Simulation summary

We ran PBEsol on rescaled r2SCAN geometries on O trapped at a vacancy of Ta in Ta4N5 (I4/m) (remark: not checked against measurements) and found that its base-10 logarithm of the number of vacancies per host atom needed to bind half of the oxygen atoms at 100 °C is -18.6, its base-10 logarithm of the number of vacancies per host atom needed to bind half of the oxygen atoms at 400 °C is -10.5 and its base-10 logarithm of the number of vacancies per host atom needed to bind half of the oxygen atoms at 800 °C is -6.8. We ran PBEsol on rescaled r2SCAN geometries on O at a vacancy trap on the Ni sublattice of nickel disilicide (Fm$\bar{3}$m, #225) (remark: not checked against measurements) and found that its base-10 logarithm of the number of vacancies per host atom needed to bind half of the oxygen atoms at 100 °C is -14.6, its base-10 logarithm of the number of vacancies per host atom needed to bind half of the oxygen atoms at 400 °C is -8.4 and its base-10 logarithm of the number of vacancies per host atom needed to bind half of the oxygen atoms at 800 °C is -5.5.